| Crystal | System | Theory | Remark | Result |
|---|---|---|---|---|
| an isolated pair of neutral Mg and Zr atoms | lowest electronic state found, head-on collision, by centre-of-mass energy | scalar-relativistic PBE0 | not checked against measurements | minimum approach distance at an energy of 1 eV 2.204 Å; minimum approach distance at an energy of 3 eV 1.967 Å; minimum approach distance at an energy of 10 eV 1.616 Å; minimum approach distance at an energy of 30 eV 1.308 Å; minimum approach distance at an energy of 100 eV 0.993 Å; minimum approach distance at an energy of 300 eV 0.717 Å |
| an isolated pair of neutral Se and Xe atoms | lowest electronic state found, head-on collision, by centre-of-mass energy | scalar-relativistic ωB97M-V | not checked against measurements | minimum approach distance at an energy of 1000 eV 0.681 Å; minimum approach distance at an energy of 3000 eV 0.4781 Å |
| xenon–rhenium neutral-atom pair in isolation | lowest state found, head-on (180° c.m. scattering), c.m. energies | scalar-relativistic MP2 | not checked against measurements; lacks spin-orbit coupling, which matters here | minimum approach distance at an energy of 1 eV 2.669 Å; minimum approach distance at an energy of 3 eV 2.259 Å; minimum approach distance at an energy of 10 eV 1.898 Å; minimum approach distance at an energy of 30 eV 1.600 Å; minimum approach distance at an energy of 100 eV 1.292 Å |
| indium–lanthanum neutral-atom pair in isolation | lowest state found, head-on (180° c.m. scattering), c.m. energies | scalar-relativistic Hartree-Fock | not checked against measurements | minimum approach distance at an energy of 1 eV 2.495 Å; minimum approach distance at an energy of 3 eV 2.295 Å; minimum approach distance at an energy of 10 eV 1.963 Å; minimum approach distance at an energy of 30 eV 1.634 Å; minimum approach distance at an energy of 100 eV 1.282 Å; minimum approach distance at an energy of 300 eV 1.005 Å |
| carbon–lutetium neutral-atom pair in isolation | lowest state found, head-on (180° c.m. scattering), c.m. energies | scalar-relativistic CCSD(T) | not checked against measurements | minimum approach distance at an energy of 1 eV 1.490 Å; minimum approach distance at an energy of 3 eV 1.410 Å; minimum approach distance at an energy of 30 eV 1.050 Å; minimum approach distance at an energy of 100 eV 0.832 Å; minimum approach distance at an energy of 300 eV 0.633 Å; minimum approach distance at an energy of 1000 eV 0.4333 Å |
| chromium–tantalum neutral-atom pair in isolation | lowest state found, head-on (180° c.m. scattering), c.m. energies | scalar-relativistic r²SCAN | not checked against measurements; lacks spin-orbit coupling, which matters here | minimum approach distance at an energy of 1 eV 1.625 Å; minimum approach distance at an energy of 3 eV 1.545 Å; minimum approach distance at an energy of 10 eV 1.406 Å; minimum approach distance at an energy of 30 eV 1.243 Å; minimum approach distance at an energy of 100 eV 1.032 Å |
| chromium–rhenium neutral-atom pair in isolation | lowest state found, head-on (180° c.m. scattering), c.m. energies | scalar-relativistic PBE0 | not checked against measurements | minimum approach distance at an energy of 300 eV 0.840 Å; minimum approach distance at an energy of 1000 eV 0.633 Å; minimum approach distance at an energy of 3000 eV 0.4564 Å |
| yttrium–rhenium neutral-atom pair in isolation | lowest state found, head-on (180° c.m. scattering), c.m. energies | scalar-relativistic Hartree-Fock | not checked against measurements; lacks spin-orbit coupling, which matters here | minimum approach distance at an energy of 3 eV 2.026 Å; minimum approach distance at an energy of 10 eV 1.703 Å; minimum approach distance at an energy of 30 eV 1.446 Å; minimum approach distance at an energy of 100 eV 1.178 Å |
| an isolated pair of neutral Ne and In atoms | lowest electronic state found, head-on collision, by centre-of-mass energy | scalar-relativistic CCSD(T) | not checked against measurements | minimum approach distance at an energy of 1000 eV 0.4958 Å; minimum approach distance at an energy of 3000 eV 0.3259 Å |
| calcium–arsenic neutral-atom pair in isolation | lowest state found, head-on (180° c.m. scattering), c.m. energies | scalar-relativistic Hartree-Fock | not checked against measurements | minimum approach distance at an energy of 1 eV 2.302 Å; minimum approach distance at an energy of 3 eV 2.071 Å; minimum approach distance at an energy of 10 eV 1.687 Å; minimum approach distance at an energy of 30 eV 1.353 Å; minimum approach distance at an energy of 100 eV 1.044 Å; minimum approach distance at an energy of 300 eV 0.771 Å |
| molybdenum–cesium neutral-atom pair in isolation | lowest state found, head-on (180° c.m. scattering), c.m. energies | scalar-relativistic ωB97M-V | not checked against measurements | minimum approach distance at an energy of 1000 eV 0.714 Å; minimum approach distance at an energy of 3000 eV 0.513 Å |
| beryllium–iron neutral-atom pair in isolation | lowest state found, head-on (180° c.m. scattering), c.m. energies | scalar-relativistic MP2 | not checked against measurements; less sure, as one determinant describes the pair poorly | minimum approach distance at an energy of 3 eV 1.338 Å |